* Mg₂Zn₃S₄Se (Cm), (010)-oriented surface, 3.9 Å film: r2SCAN meta-GGA computed min. direct gap 3.594 eV
* KCl3 (P-1): GW (G₀W₀@r²SCAN) computed min. direct gap 5.396 eV
* Ra₂PdO₃ (Immm), (001)-oriented surface, 13.5 Å film: r²SCAN+SOC computed min. direct gap 0.739 eV
* Hf₃ZrTiSe₁₀ (Cm): HSE06+D3 computed min. direct gap 0.961 eV